According to harmonic transition-state theory on r2SCAN+rVV10//rev-vdW-DF2, the reaction CH3C(CH2)C(CH2)(CH3)O* → dmbd* + O* on Ru(0001) (dmbd: 2,3-dimethylbutadiene) (remark: the same calculation in rev-vdW-DF2 missed its lab check on barriers) has a base-10 logarithm of the forward reaction rate constant in s⁻¹ at 200 °C of 8.8, a base-10 logarithm of the forward reaction rate constant in s⁻¹ at 300 °C of 9.5, a base-10 logarithm of the forward reaction rate constant in s⁻¹ at 400 °C of 10.1 and a log10 of the reverse rate constant in s⁻¹ at 300 °C, per site at unit coverages of -3.9.

At the harmonic transition-state theory on optB88-vdW//rev-vdW-DF2 level, the reaction HCOOH* → CHOH* + O* on Mo(110) (remark: the same calculation in rev-vdW-DF2 missed its lab check on barriers) shows a base-10 logarithm of the forward reaction rate constant in s⁻¹ at 200 °C of 9.5, a base-10 logarithm of the forward reaction rate constant in s⁻¹ at 300 °C of 10.1, a base-10 logarithm of the forward reaction rate constant in s⁻¹ at 400 °C of 10.6, a log10 of the reverse rate constant in s⁻¹ at 300 °C, per site at unit coverages of -0.4 and a log10 of the reactive sticking probability at 300 °C of 0.0.

According to harmonic transition-state theory on RPBE//rev-vdW-DF2, RhCl(CO)₂* dissociation into RhCl(CO)* and CO* on H-precovered Rh(111) (11.9 H/nm²) (surface cell area 1.01 nm²) (remark: may be too fast, as any rise to the separated fragments isn't counted) has a base-10 logarithm of the forward reaction rate constant in s⁻¹ at 200 °C of 10.3, a base-10 logarithm of the forward reaction rate constant in s⁻¹ at 300 °C of 10.8, a base-10 logarithm of the forward reaction rate constant in s⁻¹ at 400 °C of 11.1 and a decadic logarithm of the reactive sticking coefficient at 300 °C in the absence of blocking by the layer of 0.0.

At the harmonic transition-state theory on optB88-vdW//rev-vdW-DF2 level, the reaction C6H6* → CHCHCHCHCHCH* on Cu(111) (remark: the same calculation in rev-vdW-DF2 missed its lab check on barriers) shows a base-10 logarithm of the forward reaction rate constant in s⁻¹ at 200 °C of -13.2, a base-10 logarithm of the forward reaction rate constant in s⁻¹ at 300 °C of -8.9, a base-10 logarithm of the forward reaction rate constant in s⁻¹ at 400 °C of -5.9, a common logarithm of the rate constant of the back reaction in s⁻¹ at 300 °C of 10.8 and a log10 of the reactive sticking probability at 300 °C of -18.4.

At the harmonic transition-state theory on rev-vdW-DF2 level, the reaction Ir(EtCp)(chd)* → Ir(EtCp)* + chd* on Ir(211) precovered with 1.6 (EtCp) per nm² (1.82 nm² cell, chd: 1,3-cyclohexadiene) (remark: this method missed its lab check on clean surfaces' barriers; may be too fast, as any rise to the separated fragments isn't counted) shows a base-10 logarithm of the forward reaction rate constant in s⁻¹ at 200 °C of 6.0, a base-10 logarithm of the forward reaction rate constant in s⁻¹ at 300 °C of 7.3, a base-10 logarithm of the forward reaction rate constant in s⁻¹ at 400 °C of 8.2 and a decadic logarithm of the reactive sticking coefficient at 300 °C in the absence of blocking by the layer of 0.0.

According to harmonic transition-state theory on RPBE//rev-vdW-DF2, the conversion of MoO₂Cl₂* and H* into MoO₂Cl* and HCl* over the silicon-terminated (101̄1) facet of hexagonal MoSi₂ (remark: the saddle is only one stage's, and another may be higher; DFT didn't follow the whole path) has a log10 of the forward rate constant in site⁻¹ s⁻¹ at 200 °C and unit coverages of -1.3, a log10 of the forward rate constant in site⁻¹ s⁻¹ at 300 °C and unit coverages of 1.4, a log10 of the forward rate constant in site⁻¹ s⁻¹ at 400 °C and unit coverages of 3.2 and a log10 of the reverse rate constant in s⁻¹ at 300 °C, per site at unit coverages of 5.8.

At the harmonic transition-state theory on RPBE//rev-vdW-DF2 level, the surface reaction CH₃NCH₂* → CH₃NCH* + H* on the Al-terminated γ-TiAl(110) surface shows a base-10 logarithm of the forward reaction rate constant in s⁻¹ at 200 °C of 10.2, a base-10 logarithm of the forward reaction rate constant in s⁻¹ at 300 °C of 10.7, a base-10 logarithm of the forward reaction rate constant in s⁻¹ at 400 °C of 11.2, a log10 of the reverse rate constant in s⁻¹ at 300 °C, per site at unit coverages of 6.6 and a log10 of the reactive sticking probability at 300 °C of -3.9.

According to harmonic transition-state theory on optB88-vdW//rev-vdW-DF2, cyclo[CH₂CH₂CHCHCH]* dissociation to CpH* and H* over Co/Si-terminated CoSi(100) (remark: the same calculation in rev-vdW-DF2 missed its lab check on barriers) has a base-10 logarithm of the forward reaction rate constant in s⁻¹ at 200 °C of 2.6, a base-10 logarithm of the forward reaction rate constant in s⁻¹ at 300 °C of 4.4, a base-10 logarithm of the forward reaction rate constant in s⁻¹ at 400 °C of 5.6 and a log10 of the reverse rate constant in s⁻¹ at 300 °C, per site at unit coverages of 7.9.

According to harmonic transition-state theory on r2SCAN+rVV10//rev-vdW-DF2, *CH₂CO → *CHCO + *H over Pt(111) (remark: the same calculation in rev-vdW-DF2 missed its lab check on barriers) has a base-10 logarithm of the forward reaction rate constant in s⁻¹ at 200 °C of 7.2, a base-10 logarithm of the forward reaction rate constant in s⁻¹ at 300 °C of 8.2, a base-10 logarithm of the forward reaction rate constant in s⁻¹ at 400 °C of 8.9, a log10 of the reverse rate constant in s⁻¹ at 300 °C, per site at unit coverages of 5.6 and a log10 of the reactive sticking probability at 300 °C of 0.0.

According to harmonic transition-state theory on optB88-vdW//rev-vdW-DF2, the reaction Ti(CH2)(CH3)* → Ti(CH3)* + CH2* on Si-terminated C49-TiSi2(021) (axes a < c < b) (remark: the same calculation in rev-vdW-DF2 missed its lab check on barriers) has a base-10 logarithm of the forward reaction rate constant in s⁻¹ at 200 °C of 3.9, a base-10 logarithm of the forward reaction rate constant in s⁻¹ at 300 °C of 5.5, a base-10 logarithm of the forward reaction rate constant in s⁻¹ at 400 °C of 6.6 and a log10 of the reverse rate constant in s⁻¹ at 300 °C, per site at unit coverages of 7.0.

According to harmonic transition-state theory on r2SCAN+rVV10//rev-vdW-DF2, *AlHF₂ → *AlHF + *F on the Al/Rh-terminated RhAl(110) facet (remark: the same calculation in rev-vdW-DF2 missed its lab check on barriers) has a base-10 logarithm of the forward reaction rate constant in s⁻¹ at 200 °C of 1.9, a base-10 logarithm of the forward reaction rate constant in s⁻¹ at 300 °C of 3.9, a base-10 logarithm of the forward reaction rate constant in s⁻¹ at 400 °C of 5.3 and a log10 of the reactive sticking probability at 300 °C of 0.0.

At the harmonic transition-state theory on optB88-vdW//rev-vdW-DF2 level, the reaction Ir(acac)(CO)2* → Ir(CH3C(O)CHC(CH2)O)(CO)2* + H* on Si-terminated IrSi(011) (axes b < a < c) (acac: acetylacetonate) (remark: the same calculation in rev-vdW-DF2 missed its lab check on barriers) shows a base-10 logarithm of the forward reaction rate constant in s⁻¹ at 200 °C of 8.5, a base-10 logarithm of the forward reaction rate constant in s⁻¹ at 300 °C of 9.0, a base-10 logarithm of the forward reaction rate constant in s⁻¹ at 400 °C of 9.5 and a log10 of the reactive sticking probability at 300 °C of 0.0.

According to harmonic transition-state theory on RPBE//rev-vdW-DF2, *AlH(CH₃)₂F → *Al(CH₃)₂F + *H on Al₃Ti(110) (Al-terminated) has a base-10 logarithm of the forward reaction rate constant in s⁻¹ at 200 °C of 8.0, a base-10 logarithm of the forward reaction rate constant in s⁻¹ at 300 °C of 8.7, a base-10 logarithm of the forward reaction rate constant in s⁻¹ at 400 °C of 9.2 and a log10 of the reverse rate constant in s⁻¹ at 300 °C, per site at unit coverages of 11.3.

At the harmonic transition-state theory on RPBE//rev-vdW-DF2 level, MoNF₄(ad) → MoNF₃(ad) + F(ad) on β-Mo₂N(001) (Mo/N-terminated) (remark: the barrier may be too low, as DFT didn't follow the whole path) shows a base-10 logarithm of the forward reaction rate constant in s⁻¹ at 200 °C of 10.3, a base-10 logarithm of the forward reaction rate constant in s⁻¹ at 300 °C of 10.7, a base-10 logarithm of the forward reaction rate constant in s⁻¹ at 400 °C of 11.0 and a log10 of the reverse rate constant in s⁻¹ at 300 °C, per site at unit coverages of 6.5.

According to harmonic transition-state theory on rev-vdW-DF2, Al(CH₃CH(CH₂)CH₃)F₂* → Al(CH₃CH(CH₂)CH₃)F* + F* on the Al/Ni-terminated NiAl(110) surface (remark: this method missed its lab check on barriers; no saddle was found on the path) has a base-10 logarithm of the forward reaction rate constant in s⁻¹ at 200 °C of 6.2, a base-10 logarithm of the forward reaction rate constant in s⁻¹ at 300 °C of 7.6, a base-10 logarithm of the forward reaction rate constant in s⁻¹ at 400 °C of 8.7, a log10 of the reverse rate constant in s⁻¹ at 300 °C, per site at unit coverages of 13.1 and a log10 of the reactive sticking probability at 300 °C of 0.0.

According to harmonic transition-state theory on r2SCAN+rVV10//rev-vdW-DF2, the reaction SiN(C(CH3)(NCH(CH3)2))(CH(CH3)2)* → iPr-amd* + Si* on Si-terminated CoSi2(111) (iPr-amd: N,N'-diisopropylacetamidinate) (remark: the same calculation in rev-vdW-DF2 missed its lab check on barriers; a much lower path may exist) has a base-10 logarithm of the forward reaction rate constant in s⁻¹ at 200 °C of -5.5, a base-10 logarithm of the forward reaction rate constant in s⁻¹ at 300 °C of -2.3, a base-10 logarithm of the forward reaction rate constant in s⁻¹ at 400 °C of 0.0 and a log10 of the reverse rate constant in s⁻¹ at 300 °C, per site at unit coverages of 2.6.

At the harmonic transition-state theory on r2SCAN+rVV10//rev-vdW-DF2 level, the reaction Cu(hfac)* → Cu* + hfac* on Al-terminated θ-CuAl2(001) (hfac: hexafluoroacetylacetonate) (remark: the same calculation in rev-vdW-DF2 missed its lab check on barriers; the surface itself rearranges; an earlier saddle may be higher) shows a base-10 logarithm of the forward reaction rate constant in s⁻¹ at 200 °C of 6.6, a base-10 logarithm of the forward reaction rate constant in s⁻¹ at 300 °C of 7.5, a base-10 logarithm of the forward reaction rate constant in s⁻¹ at 400 °C of 8.2 and a log10 of the reverse rate constant in s⁻¹ at 300 °C, per site at unit coverages of 6.6.

At the harmonic transition-state theory on r2SCAN+rVV10//rev-vdW-DF2 level, the splitting of surface-bound HCHO into surface-bound CH₂ and one oxygen adatom on the nickel/silicon-terminated (010) face of NiSi (b the shortest axis, c the longest) (remark: the same calculation in rev-vdW-DF2 missed its lab check on barriers) shows a base-10 logarithm of the forward reaction rate constant in s⁻¹ at 200 °C of -1.8, a base-10 logarithm of the forward reaction rate constant in s⁻¹ at 300 °C of 0.8, a base-10 logarithm of the forward reaction rate constant in s⁻¹ at 400 °C of 2.6, a log10 of the reverse rate constant in s⁻¹ at 300 °C, per site at unit coverages of -8.9 and a log10 of the reactive sticking probability at 300 °C of 0.0.

According to harmonic transition-state theory on RPBE//rev-vdW-DF2, the reaction CH3N(C)CH2CH2N(C)CH2* → CH3N(C)CH2CH2NC* + CH2* on Al/Co-terminated CoAl(110) has a base-10 logarithm of the forward reaction rate constant in s⁻¹ at 200 °C of 5.9, a base-10 logarithm of the forward reaction rate constant in s⁻¹ at 300 °C of 7.2, a base-10 logarithm of the forward reaction rate constant in s⁻¹ at 400 °C of 8.1 and a log10 of the reverse rate constant in s⁻¹ at 300 °C, per site at unit coverages of -1.0.